| formula | space group | system | method | remark | surface energy per unit area [J/m2] |
|---|---|---|---|---|---|
| (101) Au$_{5}$La$_{4}$Ca surface | P4/mmm | film 10.8 angstroms in thickness | GGA-PBEsol | - | 1.08 |
| (10$\bar{1}$1) Mo$_{3}$N$_{2}$ surface | R$\bar{3}$m | film 9.8 angstroms in thickness | GGA-PBEsol | - | 2.77 |
| (010) Sc$_{2}$S$_{2}$Te surface | Immm | film 12.6 angstroms in thickness | GGA-PBEsol | - | 0.43 |
| (100) Zn$_{2}$CuAu surface | Pmmn | film 8.8 angstroms in thickness | PET-OMAD-S (machine-learned potential) | - | 1.03 |
| (11$\bar{2}$0) AuK$_{2}$Cs$_{3}$As$_{2}$ surface | R$\bar{3}$m | film 11.9 angstroms in thickness | PET-MAD-S 1.6 (machine-learned potential) | - | 0.33 |
| KCdSbCl6 | P312 | (11-20) surface, 13.7 Å film | r2SCAN+SOC | doubtful: it includes the strain energy of another functional's geometry | 0.15 |
| (100) Ni$_{3}$Pt$_{4}$Fe surface | I4/mmm | film 3.8 angstroms in thickness | r²SCAN | - | 2.29 |
| (10$\bar{1}$0) NiMn$_{5}$ surface | P$\bar{6}$2m | film 3.7 angstroms in thickness | MEAM (force field) | - | 1.56 |
| (110) Cu$_{3}$FeZr$_{4}$ surface | P4/mmm | film 9.0 angstroms in thickness | EAM (force field) | - | 2.12 |
| (110) PtU$_{2}$C$_{2}$ surface | I4/mmm | film 7.4 angstroms in thickness | GGA-PBEsol | - | 1.65 |
| Mn2Rh6B | Fm-3m | (111) surface, 4.5 Å film | r2SCAN+rVV10 | doubtful: it includes the strain energy of another functional's geometry | 2.45 |
| (110) AlAuTi surface | F$\bar{4}$3m | film 6.4 angstroms in thickness | GGA-PBEsol | - | 1.96 |
| ZrNbAlC | P-6m2 | (11-20) surface, 7.9 Å film | GGA-PBEsol | - | 2.45 |
| (110) FeSc$_{2}$Mg surface | P4/mmm | film 4.4 angstroms in thickness | HSEsol | doubtful: it includes the strain energy of another functional's geometry | 1.12 |
| (001) tetragonal CsO$_{2}$ surface | - | film 17.9 angstroms in thickness | GGA-PBEsol | - | 0.12 |
| (10$\bar{1}$0) Al$_{3}$NiSc$_{3}$Si$_{2}$ surface | P$\bar{6}$2m | film 22.7 angstroms in thickness | HSE | doubtful: it includes the strain energy of another functional's geometry | 1.40 |